Computed values

1. monoclinic hafnium oxide, P at the O position (PO), O_3c site, defect charge +1, P relaxed to an interstitial-like position next to the vacated site, n_def = 1×10²⁰ cm⁻³, without scattering by free carriers, axis convention a < b < c: PBEsol (partly with r2SCAN force constants) + T-matrix and Boltzmann transport (remark: the same calculation in r2SCAN missed its lab check on dopants that give free carriers; the defect's scattering is probably a little low; the host's anharmonic force constants fit less well than usual) lattice contribution to the thermal conductivity parallel to a at 300 K 9.94 W/(m·K), κ_L along b at 300 K 11.1 W/(m·K), lattice thermal conductivity κ_L along c* at 300 K 8.71 W/(m·K)